LaRu₂BiO₆ (space group R32) was studied in GGA-PBE, where its DOS near EF (about ±0.2 eV) equals 0.621 states/eV per atom, its spin polarisation near the Fermi level equals -43.97 % and its largest atomic spin magnetic moment equals 0.584 μ_B.

spinel CuV₂S₄ (-3% biaxial strain in the (110) plane, other dimensions held) was studied in GGA-PBEsol (remark: doubtful), where its mean nearest-neighbor separation equals 2.193 Å, its shortest bond length from S to its first coordination sphere equals 2.137 Å and its maximum first-shell bond length around sulfur equals 2.339 Å.

Within GGA-PBEsol, Ga3As2Sb (space group Imm2) (on the lattice of In3As2Sb) is found to have a B0 of 19 GPa.

YSi2TaO8 (space group I-4m2) was studied in PBE0@PBE, where its calculated lowest direct bandgap equals 6.437 eV.